First-principles data

At the rVV10 level, TaWS$_{4}$ in P-3m1 shows a shear modulus (Hill average) of 31.08 GPa, a Young's modulus (Hill average) of 79.04 GPa, an elastic constant C11 of 202.3 GPa, an elastic constant C12 of 61.52 GPa, an elastic constant C13 of 10.47 GPa and an elastic constant C33 of 59.48 GPa.
According to MACE-MPA-0 (machine-learned potential), SnCdMg$_{3}$SiO$_{8}$ in R3m has a shear modulus (Hill average) of 62.85 GPa, a Young's modulus (Hill average) of 165.5 GPa, an elastic constant C11 of 238.8 GPa, an elastic constant C12 of 110.2 GPa, an elastic constant C13 of 101.0 GPa and an elastic constant C33 of 249.6 GPa.
At the SevenNet-l3i5 (machine-learned potential) level, PdPtGeSi in Pm shows a shear modulus (Hill average) of 28.72 GPa and a Young's modulus (Hill average) of 80.69 GPa.
At the SevenNet-l3i5 (machine-learned potential) level, SrBaZr2O6 in Pmm2 shows a shear modulus (Hill average) of 73.61 GPa, a Young's modulus (Hill average) of 188.0 GPa, a Poisson's ratio (Hill average) of 0.277, a longitudinal speed of sound in a polycrystal of 6.576 km/s, a transverse speed of sound in a polycrystal of 3.651 km/s and an elastic Debye temperature of 489.4 K.
According to PET-OMat-S (machine-learned potential), Ni$_{5}$Ir$_{6}$Mn in P4/mmm has a shear modulus (Hill average) of 130.0 GPa, a Young's modulus (Hill average) of 332.6 GPa, an elastic constant C11 of 437.8 GPa, an elastic constant C12 of 134.5 GPa, an elastic constant C13 of 197.1 GPa and an elastic constant C33 of 328.9 GPa.
At the rev-vdW-DF2 level, ordered GeS$_{0.5}$Se$_{0.5}$ in P4/mmm shows a shear modulus (Hill average) of 48.01 GPa, a Young's modulus (Hill average) of 114.7 GPa, an energy relative to the Amm2 structure of -3.28 meV/atom, a Poisson's ratio (Hill average) of 0.195, a longitudinal speed of sound in a polycrystal of 5.024 km/s and a transverse speed of sound in a polycrystal of 3.093 km/s.
At the EAM (force field) level, Cu3Au-type Cu$_{3}$Pt shows a shear modulus (Hill average) of 51.70 GPa, a Young's modulus (Hill average) of 140.3 GPa, an elastic constant C11 of 196.4 GPa, an elastic constant C12 of 146.4 GPa, an elastic constant C44 of 83.79 GPa and a Poisson's ratio (Hill average) of 0.357.
According to MACE-MPA-0 (machine-learned potential), Mn$_{3}$PO$_{7}$ in R3m has a shear modulus (Hill average) of 14.33 GPa, a Young's modulus (Hill average) of 41.31 GPa, an elastic constant C11 of 138.3 GPa, an elastic constant C12 of 103.2 GPa, an elastic constant C13 of 96.79 GPa and an elastic constant C33 of 212.4 GPa.